BaSr2O3 (P-3m1, trigonal), K_Sr
functional: the study of a defect (r²SCAN, against HSE06's band edges, with one trapped carrier's self-interaction removed)
ΔEf of the defect at midgap under optimal growth conditions for its formation: -0.30 eV
formation energy of the defect on its preferred site (Fermi level at midgap, most favourable chemical potentials): -0.30 eV